We ran r²SCAN on Si located at the Σ5 (001) twist grain boundary of bcc W (ground-state solute position, one solute per 1.00 nm² of boundary) and found that its distance between the silicon solute and its closest tungsten neighbor is 2.62 Å, its Bader charge of solute Si is -0.51 e and its Voronoi cell volume of the Si solute is 15.6 Å3.